When the Ti-Ta-In compound Ti3TaIn2 (#164) is calculated with r2SCAN+SOC, the density of states within about 0.2 eV of the Fermi level is 0.712 states/eV per atom. When Si3C (Pmn21) (-1% biaxial strain in the (100) plane) is calculated with DFT-HSE06, the density of states within about 0.2 eV of the Fermi level is 0.035 states/eV per atom.